| crystal | symmetry | functional | result |
|---|---|---|---|
| ZrNiPt₂ | P4/mmm, tetragonal | DFT-r2SCAN | ρph(300 K) along the best-conducting direction (r2SCAN) 12.12 uOhm cm; maximum-to-minimum directional resistivity ratio from the r²SCAN functional 1.11; r2SCAN electron-phonon resistivity at 77 K in the Ziman approximation 2.16 uOhm cm; r2SCAN phonon-limited TCR at room temperature 0.36 % per K; Drude scattering time τ at room temperature 62.7 fs; unscreened plasma frequency ωp from the r²SCAN functional 2.45 eV |
| Li₃AuS₂ | Ibam, orthorhombic | DFT-HSE06 | theoretical Eg^dir 2.74 eV |